Calculated properties

We ran PBEsol ΔSCF on r²SCAN+rVV10 geometries on a surface Ni atom (bonded to 4 Si, and to O of the adsorbate; 0.1 Å above the adsorbate-free surface's top heavy atom) beside intact adsorbed HCOOH on bare NiSi (010) substrate (Pnma axes, b < a, c) (coverage 0.89 per nm²) (remark: its lab check passed, but had no case like this; the thin slab distorts; the surface is metastable, as it has a lower form; its calibration, in a metal, may not carry over) and found that its core-level Ni 2p3/2 binding energy (from the Fermi level, calibrated to one measured line) is 852.72 eV.

We ran r²SCAN ΔSCF on r²SCAN+rVV10 geometries on a surface Ni atom (bonded to 6 Al and 4 Ni, and to 2 C of the adsorbate; level with the adsorbate-free surface's top heavy atom) beside intact adsorbed hexafluoroacetylacetone (enol) on bare NiAl(110) (coverage 1.08 per nm²) (remark: its lab check passed, but had no case like this) and found that its core-level Ni 2p3/2 binding energy (from the Fermi level, calibrated to one measured line) is 853.26 eV, its core-level Ni 2p3/2 binding-energy shift (relative to the substrate's own line) is 0.39 eV, its initial-state part of the Ni 2p3/2 shift (relative to the substrate's own line) is 0.27 eV and its final-state (screening) part of the Ni 2p3/2 shift (relative to the substrate's own line) is 0.12 eV.